DFT results

r2SCAN+rVV10 run on KTlGeTe2S in C2/m finished: magnitude of the S quadrupole coupling constant = 25.0 MHz, highest NQR transition frequency for S = 12.9 MHz
r²SCAN run on Ba3Au4Ga2 in C2/m finished: 4p-projected electron count per Ga site in the occupied bands = 2.7, normalized first moment of the occupied Ga 4p projected density of states about E_F = -2.23 eV
r²SCAN run on TaMnRuGa in F-43m finished: avg. Bader vol. (Ta) = 14.4 Å3, avg. Bader vol. (Mn) = 12.0 Å3, avg. Bader vol. (Ru) = 18.5 Å3, avg. Bader vol. (Ga) = 13.5 Å3
r²SCAN run on MgNi3Zn2 in P4/mmm finished: avg. Bader vol. (Mg) = 5.4 Å3, avg. Bader vol. (Ni) = 15.2 Å3, avg. Bader vol. (Zn) = 11.3 Å3
GW (G0W0@r2SCAN) run on Zn2GeSiAs4 in I-4 finished: computed minimum direct band gap = 1.56 eV, renormalisation factor Z at the valence-band maximum = 0.77, Z_CBM = 0.77, computed E_g (with SOC) = 1.43 eV, computed smallest direct gap including spin–orbit coupling (SOC) = 1.49 eV
r²SCAN run on barium hexafluorohafnate in Fm-3m finished: mean atomic volume = 24.4 Å³/atom
r²SCAN run on PrPdHg in P-62m finished: heat of formation = -0.75 eV atom⁻¹
r²SCAN run on Hf6CoAs2 in P-62m finished: optical reflectivity R at 450 nm = 47 %, optical reflectivity R at 550 nm = 48 %, optical reflectivity R at 633 nm = 57 %, optical reflectivity R at 650 nm = 58 %